First-principles data

Calculations on Li2TiTeO6 (R3) with DFT (PBEsol) (remark: doubtful) yield a me* of 1.09 m_e.

With OFR2, we obtain for RbK2Cu3As2 (R-3m) a me* of 0.35 m_e.

With DFT (PBEsol), we obtain for trigonal rubidium lithium zinc telluride RbLiZnTe₂ (P3m1) a me* of 0.13 m_e.

With DFT-LDA, we obtain for trigonal TiSb₂O₆F₂ (P-3) (remark: doubtful) a me* of 0.51 m_e.

With HLE16, we obtain for tetragonal lead calcium telluride Pb₄CaTe₅ (I4/mmm) a me* of 0.30 m_e.

Calculations on monoclinic CuAl₂Se₃Br (Cm) with DFT (r2SCAN) yield a me* of 0.22 m_e.

Calculations on Li3VS2Se2 (Cmm2) with DFT (PBEsol) yield a me* of 2.04 m_e.

Calculations on trigonal sodium rhodium telluride NaRhTe₂ (P-3m1) with DFT (r2SCAN) yield a me* of 0.23 m_e.

Calculations on rhombohedral K₂TlAsBr₆ (R3) with DFT (PBEsol) yield a me* of 0.36 m_e.

Calculations on tetragonal BeZnGe₂As₄ (I-4) with hybrid DFT (HSE06) yield a me* of 0.21 m_e.

Calculations on trigonal Ba₃Se₂Te (P-3m1) with DFT (PBEsol) yield a me* of 0.38 m_e.

Calculations on rhombohedral cesium niobium oxide CsNbO₃ (R3m) with r2SCAN+D3(BJ) yield a me* of 1.62 m_e.

With MGGAC, we obtain for monoclinic magnesium cadmium mercury sulfide MgCdHg₂S₄ (Cm) a me* of 0.17 m_e.

With SCAN, we obtain for monoclinic K₂Na₂SiO₄ (C2/m) a me* of 0.40 m_e.

With AM05, we obtain for tetragonal Sr₃CaS₂O₂ (P4/mmm) a me* of 0.41 m_e.

With DFT (PBEsol), we obtain for tetragonal Cd₅S₄Se (I-4) a me* of 0.10 m_e.

With DFT-LDA, we obtain for LuInP2O8 (I-4m2) a me* of 0.50 m_e.

With LDA+U, we obtain for trigonal scandium gallium copper oxide ScGaCu₂O₄ (P-3m1) (1/1 superlattice) a me* of 0.44 m_e.

Calculations on Cs2AuCl (R3m) with DFT (PBEsol) yield a me* of 0.42 m_e.

Calculations on triclinic ZnCdAl₃GaO₈ (P-1) with DFT (r2SCAN) yield a me* of 0.31 m_e.

Calculations on cubic barium titanium manganese oxide Ba₂TiMnO₆ (Fm-3m) with DFT (PBEsol) (remark: not the ground state; doubtful) yield a me* of 0.58 m_e.

Calculations on monoclinic MgV₂S₅O (Cm) with DFT (PBEsol) yield a me* of 2.03 m_e.

Calculations on rhombohedral cesium rubidium yttrium iodide CsRb₂YI₆ (R3) with r2SCAN+D3(BJ) (remark: doubtful) yield a me* of 3.29 m_e.

With DFT (PBEsol), we obtain for orthorhombic Al₆P₅As (C222) a me* of 0.31 m_e.

Calculations on Mg2In2Br5Cl (I4/mmm) with GAM yield a me* of 0.32 m_e.

Calculations on monoclinic lutetium copper silver oxide Lu₃Cu₂AgO₆ (C2/m) with DFT (r2SCAN) yield a me* of 0.63 m_e.

With SCAN+rVV10, we obtain for rhombohedral cesium sodium cadmium phosphide Cs₂Na₂CdP₂ (R-3m) a me* of 0.30 m_e.

With r2SCAN-L, we obtain for InAl5As3P3 (P3m1) a me* of 0.35 m_e.

Calculations on CsNaZnO2 (C2/c) with DFT (r2SCAN) yield a me* of 0.34 m_e.

Calculations on tetragonal AgIn₃As₂Se₂ (P-4m2) with N12-SX yield a me* of 0.05 m_e.

Calculations on monoclinic cadmium mercury zinc telluride Cd₂HgZnTe₄ (Cm) with DFT (PBEsol) yield a me* of 0.03 m_e.

Calculations on monoclinic scandium bismuth oxide ScBiO₄ (C2/c) with DFT-LDA yield a me* of 0.35 m_e.